Calculated properties

1. *CHNH2 → *CNH2 + *H on NiAl(100) (Al-terminated): RPBE//rev-vdW-DF2 E_TS − E_IS, with the adsorbed reactant as initial state 1.32 eV
2. reaction Ir(MeCp)(chd)* → Ir(cyclo[CH2CHCHCHCHCH])(MeCp)* + H* on Ir(211) precovered with 5.5 H per nm², 1.82 nm² cell, chd: 1,3-cyclohexadiene: r2SCAN+rVV10//rev-vdW-DF2 (remark: the same calculation in rev-vdW-DF2 missed its lab check on clean surfaces' barriers; an adsorbate's ring lies on the surface, and has nearly left its metal) E_TS − E_IS, with the adsorbed reactant as initial state 0.47 eV